First-principles data

compound; symmetry; system; theory; remark; result
ordered Cd2Ge0.5Si0.5O4; P2/m; +2.4% isotropic strain within the (010) plane; MGGAC; -; computed smallest direct gap 1.345 eV
C46H26Br6N8O12; P-1; under 1.5 GPa; mTASK; -; computed smallest direct gap 1.829 eV
ordered AlP0.4As0.6; I-4m2; -; HSE06; -; computed smallest direct gap 2.240 eV
RhCs3F6; C2/m; -; optPBE-vdW; -; computed smallest direct gap 2.262 eV
MgSnSSe; -; nanosheet, isotropic in-plane strain of +2.25%; HSE06; -; computed smallest direct gap 2.173 eV
C4H5N3O2; P1; -; GLLB-SC; -; computed smallest direct gap 3.248 eV
ordered TiAuAl0.5Ga0.5; P-4m2; -; WC; -; computed smallest direct gap 0.698 eV
hemusite (MoSnCu6S8); -; under 8 GPa; AM05; -; computed smallest direct gap 0.967 eV
LaLuAl2O6; P-3m1; -; r2SCAN; -; computed smallest direct gap 4.367 eV
Ga2Se2S; R3m; -; sX-LDA; doubtful: the cells may differ in a second way, such as a distortion that only some of them made, so their differences needn't come from the stated change; "computed smallest direct gap 1.591 eV; hole mass (harmonic mean over directions) 0.674 m_e"
ZrGeO4; P4/nbm; +1% isotropic strain within the (001) plane; HSE06; -; "computed smallest direct gap 5.358 eV; energy relative to the unstrained cell 2.894 meV/atom; mean in-plane stress, positive in tension 4.460 GPa"
In4Ga3As4Sb3; R3m; +1% isotropic strain within the (0001) plane; HSE06; -; computed smallest direct gap 0.344 eV
Ag2LiPCl6; R3; -; BLYP+D3; -; computed smallest direct gap 3.031 eV
As4SeO7; P-1; -; rev-vdW-DF2; -; computed smallest direct gap 2.131 eV
C4H12F4O2S2Ge2; P-1; under 4.5 GPa; LDA; -; computed smallest direct gap 3.895 eV
C6H3F3; C2/c; under 1.5 GPa; HSE06+D3(BJ); -; computed smallest direct gap 5.597 eV